First-principles data

- Ti2TaNbSe8 in Cm: HSE06 (remark: doubtful: it includes the strain energy of another functional's geometry) mixing energy relative to TiNbSe₄ and TiTaSe₄ in the C2/m structure -0.976 meV atom⁻¹